Au2ReTi3 in No. 123
functional: HSE
lowest zone-center optical phonon frequency (negative if imaginary): 64.46 cm^-1

Ge13Pb in No. 119
functional: r²SCAN
lowest zone-center optical phonon frequency (negative if imaginary): 32.85 cm^-1
orientation-averaged phonon thermal conductivity at 300 K: 17.06 W/mK
lattice thermal conductivity perpendicular to the c axis at 300 K: 21.71 W/mK
isotopically pure lattice thermal conductivity κ_pure at 300 K, averaged over x, y and z: 18.59 W/mK

karrooite (MgO5Ti2) in No. 63
functional: GGA-PBEsol
lowest zone-center optical phonon frequency (negative if imaginary): 115.4 cm^-1

BLiSe2 in No. 122
functional: r²SCAN
lowest zone-center optical phonon frequency (negative if imaginary): 95.03 cm^-1
ε∞ (isotropic average): 5.774
n∞ (orientational average): 2.403
birefringence Δn (ne − no): 0.021

Ag2SbSc in No. 123
functional: PET-OMAD-S (machine-learned potential)
lowest zone-center optical phonon frequency (negative if imaginary): 57.63 cm^-1

Nb2Ru in No. 123
functional: r²SCAN
lowest zone-center optical phonon frequency (negative if imaginary): 77.10 cm^-1

Pt8W in No. 139
functional: GGA-PBEsol
lowest zone-center optical phonon frequency (negative if imaginary): 85.70 cm^-1

AlSCl in C2/m
functional: r2SCAN+D3(BJ)
lowest zone-center optical phonon frequency (negative if imaginary): 75.91 cm^-1
orientation-averaged phonon thermal conductivity at 300 K: 3.427 W/mK
isotopically pure lattice thermal conductivity κ_pure at 300 K, averaged over x, y and z: 3.490 W/mK

AsCa4NTe in No. 63
functional: r²SCAN
lowest zone-center optical phonon frequency (negative if imaginary): 45.26 cm^-1
orientation-averaged phonon thermal conductivity at 300 K: 1.828 W/mK
isotopically pure lattice thermal conductivity κ_pure at 300 K, averaged over x, y and z: 1.840 W/mK

S4TaW2 in No. 12
functional: GGA-PBEsol
lowest zone-center optical phonon frequency (negative if imaginary): 122.9 cm^-1

RbLiTeF6 in P312
functional: PET-MAD-S 1.6 (machine-learned potential)
lowest zone-center optical phonon frequency (negative if imaginary): -110.1 cm^-1

ordered In0.6Al0.4P in No. 119, (001) biaxial strain, ε = +2%
functional: r²SCAN
lowest zone-center optical phonon frequency (negative if imaginary): 60.49 cm^-1
ε∞ (isotropic average): 8.720
n∞ (orientational average): 2.953